Ti₂AlN MAX phase, fluorine substitutional on nitrogen, 1 in 8
functional: r²SCAN+rVV10
DOS near EF (about ±0.4 eV): 0.443 states/eV per atom

Mg2VO4 (Fd-3m), Sc substituting for V, 1 in 4
functional: vdW-DF2
DOS near EF (about ±0.4 eV): 0.265 states/eV per atom
electron spin polarization in an energy window around EF: 92.36 %
total magnetic moment per cell: 1.998 μ_B
largest atomic spin magnetic moment: 0.822 μ_B

monoclinic Al6 Pd5 (C2/m), silicon substitutional on aluminum (12-fold site), 1 in 30
functional: r2SCAN meta-GGA
DOS near EF (about ±0.4 eV): 0.298 states/eV per atom

trigonal Ge2 S2 Se8 Sn3 (P3̄m1), phosphorus substitutional on sulfur, 1 in 6
functional: optB86b-vdW
DOS near EF (about ±0.4 eV): 0.387 states/eV per atom

rhombohedral Cl1 F4 K5 (R3̄m), neutral vacancy on the potassium sublattice (site 2 of 3), 40-atom cell, from the pure elements
functional: DFT-LDA
remark: doubtful: it includes the strain energy of another functional's geometry
defect formation energy: 5.2 eV

monoclinic Ge5 Si1 (P2₁/m), (0 1 0)-oriented surface, 8.0 Å film, hydrogen-capped
functional: DFT (PBEsol)
electron affinity: 3.4 eV

orthorhombic As2 Rb2 V1 (Ibam), bismuth substitutional on vanadium, 1 in 6
functional: r2SCAN meta-GGA
substitutional energy: 1.4 eV

orthorhombic Cu1 La3 (Pnma), potassium substitutional on lanthanum (15-fold site), 1 in 24
functional: r2SCAN meta-GGA
DOS near EF (about ±0.4 eV): 1.188 states/eV per atom

orthorhombic Ag1 Pt1 (Pmmn), (0 1 0)-oriented surface, 11.8 Å film
functional: HSE06 hybrid DFT
remark: doubtful: the cells may differ in a second way, such as a distortion that only some of them made, so their differences needn't come from the stated change
E_vac − EF: 5.0 eV

monoclinic Nb1 S3 Se2 Sn2 Te1 (Cm)
functional: rev-vdW-DF2
remark: doubtful: it includes the strain energy of another functional's geometry
E_mix (ref. NbSn₂S₄Se₂ and NbSn₂Te₄Se₂, both C2/m): -3.822 meV atom⁻¹

In4Ga4P7As (Cm)
functional: HSE06 hybrid DFT
E_form: -0.4 eV atom⁻¹

triclinic Hf1 Nb1 Zr3 (P1̄), (0 1 0)-oriented surface, 14.0 Å film
functional: v2-sregTM
E_vac − EF: 3.8 eV

RhPd5 (P4/mmm), (110) surface, 7.7 Å film
functional: HSE06 hybrid DFT
remark: doubtful: it includes the strain energy of another functional's geometry
surface energy γ: 1.7 J/m^2

orthorhombic lithium orthoniobate (Li₃NbO₄) (Pmn2₁), (0 1 0)-oriented surface, 11.2 Å film
functional: mBEEF
ionization potential: 6.8 eV

orthorhombic Au2 Ba1 Ga1 Ge1 (Cmme), copper substitutional on gallium, 1 in 6
functional: r²SCAN+SOC
DOS near EF (about ±0.4 eV): 0.476 states/eV per atom

orthorhombic C6 Mo1 Si4 Zr1 (Pmm2), neutral vacancy on the zirconium sublattice, 48-atom cell
functional: r2SCAN meta-GGA
mean outward relaxation of the nearest neighbours around the defect: 0.050 Å
maximum change in position of a host atom: 0.578 Å

Sc2Ru3Al (Cmmm), (100) surface, 4.3 Å film
functional: rev-vdW-DF2
E_vac − EF: 3.9 eV

tetragonal Au4 In1 Sc5 (P4/mmm), (1 0 1)-oriented surface, 13.2 Å film
functional: r2SCAN meta-GGA
surface energy γ: 1.4 J/m^2

tetragonal Cu1 Ga2 Sc2 (P4/mbm), neutral vacancy on the gallium sublattice, 30-atom cell, from the pure elements
functional: PET-MAD-S 1.6 (machine-learned potential)
defect formation energy: 2.0 eV

cubic Al1 Pt1 Ru1 Zn1 (F4̄3m), (1 1 0)-oriented surface, 12.7 Å film
functional: r2SCAN meta-GGA
remark: doubtful
DOS near EF (about ±0.2 eV): 0.470 states/eV per atom

orthorhombic ordered CdSe₀.₂Te₀.₈ (Imm2)
functional: DFT (PBEsol)
compression modulus: 43 GPa

tetragonal Cd3 Se2 Te1 (I4̄m2)
functional: PET-OMat-S (machine-learned potential)
mean atomic volume: 32 A^3/atom

rhombohedral Au1 H2 Li1 (R3̄m), (101̄0)-oriented surface, 9.1 Å film
functional: mBEEF
remark: doubtful: it includes the strain energy of another functional's geometry
surface energy γ: 0.4 J/m^2

monoclinic F8 Zn2 Zr1 (C2/m), (1 1 0)-oriented surface, 11.2 Å film
functional: HSE06 hybrid DFT
calculated E_gap: 6.8 eV

orthorhombic Be1 Ru8 Sn15 (Imm2)
functional: r2SCAN meta-GGA
length of lattice vector a: 8.927 Å
unit-cell parameter b: 11.54 Å
lattice constant c: 9.007 Å

trigonal Al2 O9 Sr3 Ti1 (P3̄m1)
functional: optB88-vdW
DOS near EF (about ±0.4 eV): 0.573 states/eV per atom

hexagonal Ga1 In2 Mg6 (P6̄2m), cadmium substitutional on indium, 1 in 6
functional: r2SCAN meta-GGA
remark: doubtful
DOS near EF (about ±0.4 eV): 0.291 states/eV per atom

orthorhombic Ag2 Ca5 Cd1 (Fmmm), magnesium substitutional on silver, 1 in 8
functional: r²SCAN+SOC
remark: doubtful: it includes the strain energy of another functional's geometry
substitutional energy: 0.9 eV

hexagonal Cu1 Pb1 Y1 (P6₃mc), (101̄0)-oriented surface, 11.8 Å film
functional: HSE03
DOS near EF (about ±0.2 eV): 0.385 states/eV per atom

hexagonal Co4 Ni1 Pd1 (P6̄m2), (112̄0)-oriented surface, 7.6 Å film
functional: r2SCAN meta-GGA
net magnetization: 1.5 μB/atom

orthorhombic ordered Hf₀.₂₅Zr₀.₇₅Bi (Pmmn), arsenic substitutional on bismuth (site 1 of 3), 1 in 16
functional: HSE06 hybrid DFT
DOS near EF (about ±0.4 eV): 0.464 states/eV per atom

tetragonal Nb2 O8 Sc1 Y1 (I4̄)
functional: LAK
remark: doubtful
hole eff. mass (directional harmonic avg.): 2.012 m0